{"compound": "amorphous In-Zn oxide (In:Zn = 1:1)", "system": "O atom (of a hydroxyl; neighbours Zn at 2.03 Å (which has 4 O), In at 2.22 Å (6 O), In at 2.41 Å (5 O); H at 0.980 Å; 0.98 Å from the defect) at interstitial H (charge +1; as a hydroxyl; nearest metals In at 2.4 Å, Zn at 2.4 Å, In at 2.7 Å, Zn at 2.7 Å and In at 2.7 Å), 1 eV broadening, energy scale calibrated to ZnO's measured peak", "method": "r2SCAN with a full core hole", "remark": "such values missed their lab check; a learned potential made the glass", "onset of the O K-edge absorption (where the cross-section reaches 0.25 Mb) [eV]": 533.26, "centroid of the O K-edge absorption (over 528 to 548 eV) [eV]": 539.25, "peak energy of the O K-edge absorption (1st of 2 peaks) [eV]": 535.5, "peak energy of the O K-edge absorption (2nd of 2 peaks) [eV]": 539.7}
{"compound": "amorphous InGaZnO4 (cooled at 270 K/ps)", "system": "O atom (neighbours Zn at 1.96 Å (which has 4 O), In at 2.03 Å (5 O), In at 2.13 Å (6 O)), defect-free, quenched sample 6, 1 eV broadening, energy scale calibrated to ZnO's measured peak", "method": "r2SCAN with a full core hole", "remark": "such values missed their lab check; a learned potential made the glass", "onset of the O K-edge absorption (where the cross-section reaches 0.25 Mb) [eV]": 530.93, "centroid of the O K-edge absorption (over 528 to 548 eV) [eV]": 538.02, "peak energy of the O K-edge absorption (1st of 3 peaks) [eV]": 533.0, "peak energy of the O K-edge absorption (2nd of 3 peaks) [eV]": 535.7, "peak energy of the O K-edge absorption (3rd of 3 peaks) [eV]": 538.1}
{"compound": "amorphous oxide of Ga and Zn in the atomic ratio 2:1", "system": "O atom (neighbours Ga at 1.83 Å (which has 5 O), Zn at 1.84 Å (4 O), Zn at 1.97 Å (4 O)), defect-free quenched model 8 in its rearranged, lower-energy state, convolved with a 1 eV broadening function, energy axis calibrated on the observed ZnO peak", "method": "r2SCAN with a full core hole", "remark": "such values missed their lab check; a learned potential made the glass", "onset of the O K-edge absorption (where the cross-section reaches 0.25 Mb) [eV]": 532.12, "centroid of the O K-edge absorption (over 528 to 548 eV) [eV]": 538.93, "peak energy of the O K-edge absorption (1st of 3 peaks) [eV]": 534.6, "peak energy of the O K-edge absorption (2nd of 3 peaks) [eV]": 536.1, "peak energy of the O K-edge absorption (3rd of 3 peaks) [eV]": 544.8}
{"compound": "amorphous oxide of Ga and Zn in the atomic ratio 1:1", "system": "O atom (neighbours Ga at 1.88 Å (which has 4 O), Zn at 1.94 Å (4 O), Zn at 1.95 Å (4 O), Ga at 2.32 Å (5 O)), quenched sample no. 5, free of defects, convolved with a 1 eV broadening function, energies calibrated on the observed peak of ZnO", "method": "LAK with a full core hole on r2SCAN geometries", "remark": "such values missed their lab check; a learned potential made the glass", "onset of the O K-edge absorption (where the cross-section reaches 0.25 Mb) [eV]": 532.39, "centroid of the O K-edge absorption (over 528 to 548 eV) [eV]": 538.80, "peak energy of the O K-edge absorption (1st of 4 peaks) [eV]": 534.1, "peak energy of the O K-edge absorption (2nd of 4 peaks) [eV]": 537.6, "peak energy of the O K-edge absorption (3rd of 4 peaks) [eV]": 540.6, "peak energy of the O K-edge absorption (4th of 4 peaks) [eV]": 543.0}
{"compound": "amorphous 2:2:1 indium-gallium-zinc oxide", "system": "random O atom, undefected", "method": "r2SCAN with half a core hole", "remark": "such values missed their lab check; a learned potential made the glass", "onset of the O K-edge absorption (where the cross-section reaches 0.25 Mb, with 1 eV broadening, calibrated to ZnO's measured peak, mean over the 4 sites where it's bonded to 3 In and 1 Ga) [eV]": 531.67, "onset of the O K-edge absorption (where the cross-section reaches 0.25 Mb, with 1 eV broadening, calibrated to ZnO's measured peak, mean over the 6 sites where it's bonded to 3 In and 1 Zn) [eV]": 531.68, "onset of the O K-edge absorption (where the cross-section reaches 0.25 Mb, with 1 eV broadening, calibrated to ZnO's measured peak, mean over the 13 sites where it's bonded to 1 In and 2 Ga) [eV]": 532.36, "onset of the O K-edge absorption (where the cross-section reaches 0.25 Mb, with 1 eV broadening, calibrated to ZnO's measured peak, mean over the 3 sites where it's bonded to 1 In, 2 Ga and 1 Zn) [eV]": 532.55, "onset of the O K-edge absorption (where the cross-section reaches 0.25 Mb, with 1 eV broadening, calibrated to ZnO's measured peak, mean over the 8 sites where it's bonded to 1 In, 1 Ga and 1 Zn) [eV]": 531.71, "onset of the O K-edge absorption (where the cross-section reaches 0.25 Mb, with 1 eV broadening, calibrated to ZnO's measured peak, mean over the 3 sites where it's bonded to 1 In, 1 Ga and 2 Zn) [eV]": 532.43}
{"compound": "amorphous 2:1:1 indium-gallium-zinc oxide", "system": "O atom (neighbours Zn at 1.91 Å (which has 4 O), In at 2.09 Å (5 O), In at 2.16 Å (6 O), Ga at 2.31 Å (4 O); 2.34 Å from the defect) at an O vacancy (charge 0; the missing O was bonded to 1 In, 1 Ga and 2 Zn; nearest metals In at 1.5 Å, Ga at 1.8 Å, Zn at 1.8 Å, Zn at 2.8 Å and Ga at 3.7 Å), broadening = 1 eV, energy calibrated to expt. ZnO peak", "method": "r2SCAN with half a core hole", "remark": "such values missed their lab check; a learned potential made the glass", "onset of the O K-edge absorption (where the cross-section reaches 0.25 Mb) [eV]": 531.34, "centroid of the O K-edge absorption (over 528 to 548 eV) [eV]": 538.53, "peak energy of the O K-edge absorption (1st of 4 peaks) [eV]": 533.6, "peak energy of the O K-edge absorption (2nd of 4 peaks) [eV]": 535.4, "peak energy of the O K-edge absorption (3rd of 4 peaks) [eV]": 539.7, "peak energy of the O K-edge absorption (4th of 4 peaks) [eV]": 547.2}
{"compound": "amorphous 2:1:3 indium-gallium-zinc oxide", "system": "O atom (neighbours Ga at 1.91 Å (which has 4 O), In at 2.16 Å (6 O), In at 2.19 Å (6 O), In at 2.30 Å (6 O)), quenched sample no. 6, free of defects, convolved with a 1 eV broadening function, energies calibrated on the observed peak of ZnO", "method": "r2SCAN with a full core hole", "remark": "such values missed their lab check; a learned potential made the glass", "onset of the O K-edge absorption (where the cross-section reaches 0.25 Mb) [eV]": 531.90, "centroid of the O K-edge absorption (over 528 to 548 eV) [eV]": 538.56, "peak energy of the O K-edge absorption (1st of 2 peaks) [eV]": 533.5, "peak energy of the O K-edge absorption (2nd of 2 peaks) [eV]": 538.1}
{"compound": "amorphous 1:2:1 indium-gallium-zinc oxide", "system": "O atom (neighbours Ga at 1.89 Å (which has 4 O), Ga at 1.94 Å (5 O), Ga at 1.95 Å (4 O); 3.29 Å from the defect) at an O vacancy (charge +2; the missing O was bonded to 1 In and 2 Ga; nearest metals Ga at 2.1 Å, Ga at 2.3 Å, In at 3.2 Å, In at 3.4 Å and Ga at 3.5 Å), broadening = 1 eV, energy calibrated to expt. ZnO peak", "method": "r2SCAN with a full core hole", "remark": "such values missed their lab check; a learned potential made the glass; the structure isn't a minimum in HSE06; includes a lasting rearrangement of the glass", "onset of the O K-edge absorption (where the cross-section reaches 0.25 Mb) [eV]": 532.64, "centroid of the O K-edge absorption (over 528 to 548 eV) [eV]": 538.80, "peak energy of the O K-edge absorption (the only peak) [eV]": 534.2}
{"compound": "amorphous In-Ga-Zn oxide (In:Ga:Zn = 1:1:2)", "system": "O atom (neighbours Ga at 1.83 Å (which has 4 O), Zn at 1.98 Å (4 O), In at 2.11 Å (5 O)), defect-free, quenched sample 8, 1 eV broadening, energy scale calibrated to ZnO's measured peak", "method": "r2SCAN with a full core hole", "remark": "such values missed their lab check; a learned potential made the glass", "onset of the O K-edge absorption (where the cross-section reaches 0.25 Mb) [eV]": 531.75, "centroid of the O K-edge absorption (over 528 to 548 eV) [eV]": 538.64, "peak energy of the O K-edge absorption (1st of 2 peaks) [eV]": 533.9, "peak energy of the O K-edge absorption (2nd of 2 peaks) [eV]": 536.9}
{"compound": "amorphous oxide of In and Ga in the atomic ratio 2:1", "system": "O atom (neighbours Ga at 1.83 Å (which has 5 O), In at 2.03 Å (5 O), In at 2.14 Å (5 O)), quenched sample no. 4, free of defects, convolved with a 1 eV broadening function, energies calibrated on the observed peak of ZnO", "method": "r2SCAN with half a core hole", "remark": "such values missed their lab check; a learned potential made the glass", "onset of the O K-edge absorption (where the cross-section reaches 0.25 Mb) [eV]": 531.94, "centroid of the O K-edge absorption (over 528 to 548 eV) [eV]": 538.95, "peak energy of the O K-edge absorption (1st of 4 peaks) [eV]": 534.3, "peak energy of the O K-edge absorption (2nd of 4 peaks) [eV]": 537.5, "peak energy of the O K-edge absorption (3rd of 4 peaks) [eV]": 540.5, "peak energy of the O K-edge absorption (4th of 4 peaks) [eV]": 546.7}
{"compound": "amorphous 2:3:1 indium-gallium-zinc oxide", "system": "O atom (neighbours Ga at 1.85 Å (which has 5 O), Ga at 2.08 Å (5 O), In at 2.22 Å (6 O)), quenched sample no. 6, free of defects, convolved with a 1 eV broadening function, energies calibrated on the observed peak of ZnO", "method": "r2SCAN with half a core hole", "remark": "such values missed their lab check; a learned potential made the glass", "onset of the O K-edge absorption (where the cross-section reaches 0.25 Mb) [eV]": 531.48, "centroid of the O K-edge absorption (over 528 to 548 eV) [eV]": 538.73, "peak energy of the O K-edge absorption (1st of 3 peaks) [eV]": 533.2, "peak energy of the O K-edge absorption (2nd of 3 peaks) [eV]": 536.6, "peak energy of the O K-edge absorption (3rd of 3 peaks) [eV]": 538.7}
{"compound": "amorphous In-Ga-Zn oxide (In:Ga:Zn = 10:1:1)", "system": "mean spectrum of 8 random O atoms, defect-free, quenched sample 5, 1 eV broadening, energy scale calibrated to ZnO's measured peak", "method": "r2SCAN with a full core hole", "remark": "such values missed their lab check; a learned potential made the glass", "onset of the O K-edge absorption (where the cross-section reaches 0.25 Mb) [eV]": 531.58, "centroid of the O K-edge absorption (over 528 to 548 eV) [eV]": 538.27, "peak energy of the O K-edge absorption (1st of 2 peaks) [eV]": 533.5, "peak energy of the O K-edge absorption (2nd of 2 peaks) [eV]": 538.3}
{"compound": "amorphous Ga-Zn oxide (Ga:Zn = 1:2)", "system": "O atom (neighbours Ga at 1.87 Å (which has 4 O), Zn at 2.00 Å (4 O), Zn at 2.05 Å (4 O), Zn at 2.13 Å (4 O)), defect-free, quenched sample 7, 1 eV broadening, energy scale calibrated to ZnO's measured peak", "method": "LAK with a full core hole on r2SCAN geometries", "remark": "such values missed their lab check; a learned potential made the glass", "onset of the O K-edge absorption (where the cross-section reaches 0.25 Mb) [eV]": 532.06, "centroid of the O K-edge absorption (over 528 to 548 eV) [eV]": 538.73, "peak energy of the O K-edge absorption (1st of 3 peaks) [eV]": 535.2, "peak energy of the O K-edge absorption (2nd of 3 peaks) [eV]": 537.8, "peak energy of the O K-edge absorption (3rd of 3 peaks) [eV]": 544.4}
{"compound": "amorphous 1:3:2 indium-gallium-zinc oxide", "system": "O atom (neighbours Ga at 1.85 Å (which has 4 O), Zn at 2.07 Å (5 O), In at 2.09 Å (5 O); 2.43 Å from the defect) at an O vacancy (charge +2; the missing O was bonded to 1 In and 2 Ga; nearest metals Ga at 2.4 Å, In at 2.5 Å, Ga at 2.5 Å, Zn at 2.9 Å and Zn at 3.3 Å), broadening = 1 eV, energy calibrated to expt. ZnO peak", "method": "r2SCAN with half a core hole", "remark": "such values missed their lab check; a learned potential made the glass", "onset of the O K-edge absorption (where the cross-section reaches 0.25 Mb) [eV]": 531.40, "centroid of the O K-edge absorption (over 528 to 548 eV) [eV]": 538.54, "peak energy of the O K-edge absorption (1st of 2 peaks) [eV]": 535.8, "peak energy of the O K-edge absorption (2nd of 2 peaks) [eV]": 539.2}
{"compound": "amorphous oxide of In and Ga in the atomic ratio 1:5", "system": "O atom (neighbours Ga at 1.86 Å (which has 4 O), Ga at 1.99 Å (4 O), In at 2.09 Å (6 O)), quenched sample no. 3, free of defects, convolved with a 1 eV broadening function, energies calibrated on the observed peak of ZnO", "method": "r2SCAN with half a core hole", "remark": "such values missed their lab check; a learned potential made the glass", "onset of the O K-edge absorption (where the cross-section reaches 0.25 Mb) [eV]": 532.06, "centroid of the O K-edge absorption (over 528 to 548 eV) [eV]": 538.91, "peak energy of the O K-edge absorption (1st of 3 peaks) [eV]": 535.2, "peak energy of the O K-edge absorption (2nd of 3 peaks) [eV]": 538.9, "peak energy of the O K-edge absorption (3rd of 3 peaks) [eV]": 541.3}
{"compound": "amorphous In-Ga-Zn oxide (In:Ga:Zn = 1:4:1)", "system": "O atom (neighbours Ga at 1.93 Å (which has 5 O), Zn at 1.98 Å (4 O), Ga at 1.98 Å (5 O), Ga at 2.05 Å (5 O)), defect-free, quenched sample 7, 1 eV broadening, energy scale calibrated to ZnO's measured peak", "method": "LAK with a full core hole on r2SCAN geometries", "remark": "such values missed their lab check; a learned potential made the glass", "onset of the O K-edge absorption (where the cross-section reaches 0.25 Mb) [eV]": 532.85, "centroid of the O K-edge absorption (over 528 to 548 eV) [eV]": 538.97, "peak energy of the O K-edge absorption (1st of 2 peaks) [eV]": 534.5, "peak energy of the O K-edge absorption (2nd of 2 peaks) [eV]": 540.1}